First-principles data

Task: estimate the PBE result for MgGe2O5 [Cmcm, No. 63].
Answer: ΔE_f -1.88 eV atom⁻¹